First-principles data

| Formula | Space group | Functional | Compression modulus [GPa] |
|---|---|---|---|
| O8 Se2 Sr1 U1 | P-1 | r2SCAN meta-GGA | 33 |